SCAN predicts that TiSiO₄ (titanium orthosilicate) (space group Cmmm) has a directionally averaged hole effective mass (harmonic mean) of 1.738 m_e. DFT (r2SCAN) gives Al₅Ag₄Ni (space group P3m1) ((0001) in-plane biaxial strain of -3%) a volume per atom of 15 Å³ per atom. DFT (r2SCAN) gives ordered Li₃As₀.₅P₀.₅ (space group P-6m2) an elastic modulus C33 of 99.61 GPa, an elastic modulus C44 of 23.72 GPa, a ν (Hill average) of 0.164, a polycrystalline P-wave velocity of 6.469 km/s, a v_t (polycrystal) of 4.101 km/s and an elastic-constant Debye temperature T_D of 539.0 K. r2SCAN+rVV10 gives C4H6O2S2 (space group P-1) (at 4.5 GPa) a calculated energy gap of 2.5 eV.